PdS2Br6 (space group P-1), on the lattice of PdSe2Br6
functional: SevenNet-0+D3(BJ) (machine-learned potential)
remark: doubtful: it relaxed to a cell whose proportions differ from the given one's by over 8%
bulk modulus B: 7 GPa

Ba2Pt2Pd2As3 (space group I-4m2), on the lattice of Ba2Pt2Pd2P3
functional: PET-MAD-S 1.6 (machine-learned potential)
bulk modulus B: 136 GPa

SiGe (space group Pmma)
functional: PET-MAD-S 1.6 (machine-learned potential)
bulk modulus B: 78 GPa

rhombohedral Fr<sub>4</sub>ZnP<sub>2</sub> (space group R-3m, rhombohedral)
functional: DFT (PBEsol)
bulk modulus B: 15 GPa

hexagonal Sc<sub>3</sub>Ir<sub>2</sub>Mg<sub>3</sub> (space group P-62m, hexagonal)
functional: MACE-MPA-0 (machine-learned potential)
bulk modulus B: 83 GPa

rhombohedral Cd<sub>3</sub>SnSe<sub>2</sub>Te<sub>2</sub> (space group R3m, rhombohedral)
functional: PET-MAD-S 1.6 (machine-learned potential)
bulk modulus B: 53 GPa

hexagonal HgZnTe<sub>2</sub> (space group P6<sub>3</sub>mc, hexagonal)
functional: r2SCAN meta-GGA
bulk modulus B: 44 GPa

rhombohedral B<sub>3</sub>Al<sub>5</sub>As<sub>3</sub>Sb<sub>5</sub> (space group R3m, rhombohedral)
functional: r2SCAN meta-GGA
bulk modulus B: 71 GPa

Y3NbO7 (space group Cmcm)
functional: DFT (PBEsol)
bulk modulus B: 149 GPa

tetragonal CoIn<sub>2</sub>Ni<sub>9</sub> (space group P4/mmm, tetragonal)
functional: MACE-MPA-0 (machine-learned potential)
bulk modulus B: 168 GPa

Cu8Sn3 (space group C2/m)
functional: r2SCAN meta-GGA
bulk modulus B: 115 GPa

cubic Ca<sub>6</sub>Fe<sub>2</sub>O (space group Fm-3m, cubic)
functional: DFT (PBEsol)
bulk modulus B: 34 GPa